Computed values

| formula | symmetry | case | method | result |
|---|---|---|---|---|
| Si2GeSn | P3m1 | neutral Ge vacancy (next to 1 Si and 3 Sn), 36-atom cell | r2SCAN | average outward displacement of the defect's nearest neighbors -0.411 Å; maximum atomic displacement in the host lattice 0.474 Å |
| orthorhombic Cd$_{2}$ZnSe$_{3}$(110) surface | #36 | film 8.2 angstroms in thickness | GAM | IP 5.75 eV |